DFT results

The reaction O-H* + Ru(PhEt)(Et-chd) → O-Ru(PhEt)(Et-chd·H)* (Ru(PhEt)(Et-chd) = (1-ethyl-1,4-cyclohexadiene)(ethylbenzene)ruthenium) at a full inhibitor layer of butylphosphonic acid (bound by BuPO3H2 + OH* → PC4H10O3* + H2O; 3.4 per nm²), less one molecule per cell, on amorphous SiO2 surface with an OH density of 4.1 nm⁻² (1.45 nm² cell, gas at 10 Pa) was studied in transition-state theory on rev-vdW-DF2//r²SCAN+rVV10 (remark: not checked against measurements; a spectator ligand has slipped on or left its metal; an unconfirmed saddle; one patch of a glass that a learned potential made; the slab has a lower form; with estimated vibrations), where its log10 of the surface reaction rate constant relative to the adsorbed state, k in s⁻¹, T = 250 °C equals -5.5.
Within hybrid DFT (HSE06), N_Ga in wurtzite GaN (charge -1, spin 1/2, about Cs symmetry, nucleus: Ga with 4 N at 1.86 to 1.97 Å, 3.45 Å from the atom with the most spin) (remark: the isotropic part lacks core polarization) is found to have a ⁶⁹Ga isotropic hyperfine coupling of -8.93 MHz and a b(⁶⁹Ga) (axial hf term, A∥ = a + 2b) of 0.42 MHz.